Simulation summary

sapphire (Al2O3), C-Mg pair (C_O–Mg_Al), charge -1, spin 1, about C1 symmetry, nucleus: Al with 5 O at 1.87 to 2.01 Å and 1 C at 1.90 Å, 1.9 Å from the atom with the most spin by DD-PBE0 on HSE06 geometries (remark: the isotropic part lacks core polarization) → isotropic component of the aluminum-27 hyperfine interaction -27.4 MHz, b(²⁷Al) = (A∥ − A_iso)/2 1.38 MHz
w-AlN, Pd at the Al position (Pd_Al), charge 0, spin 3/2, about C3v symmetry, nucleus: Al with 4 N at 1.88 to 1.89 Å, 3.11 Å from the atom with the most spin, mean of 3 alike by DD-PBE0 on HSE06 geometries (remark: the isotropic part lacks core polarization) → isotropic component of the aluminum-27 hyperfine interaction -1.20 MHz, b(²⁷Al) = (A∥ − A_iso)/2 0.46 MHz
ferroelectric orthorhombic HfO2, Al-N pair (Al_Hf–N_O), charge +3, spin 1/2, on the O site with 3 Hf at a mean 2.10 Å, about C1 symmetry, nucleus: Al with 4 O at 1.79 to 1.89 Å, 1 N at 1.95 Å and 2 Hf at 2.89 to 2.91 Å, part of the defect, 1.95 Å from the atom with the most spin by PBEsol on HSE06 geometries (remark: the electron may be partly the host's own; the isotropic part lacks core polarization) → isotropic component of the aluminum-27 hyperfine interaction 37.9 MHz, b(²⁷Al) = (A∥ − A_iso)/2 5.16 MHz
monoclinic ZrO2 (P21/c), Al on Zr's site next to a vacancy of O, charge +2, spin 1/2, on the O site with 3 Zr at a mean 2.09 Å, about C1 symmetry, nucleus: Al with 5 O at 1.85 to 1.91 Å, part of the defect, 1.86 Å from the atom with the most spin by HSE06 (remark: the isotropic part lacks core polarization) → isotropic component of the aluminum-27 hyperfine interaction -29.0 MHz, b(²⁷Al) = (A∥ − A_iso)/2 1.29 MHz
alpha-quartz GeO2 (P3121), Al on Ge's site next to N on O's site, charge 0, spin 1, about C1 symmetry, nucleus: Al with 3 O at 1.70 to 1.71 Å and 1 N at 1.97 Å, part of the defect, 1.97 Å from the atom with the most spin by DD-PBE0 on HSE06 geometries (remark: the isotropic part lacks core polarization) → isotropic component of the aluminum-27 hyperfine interaction -13.5 MHz, b(²⁷Al) = (A∥ − A_iso)/2 1.32 MHz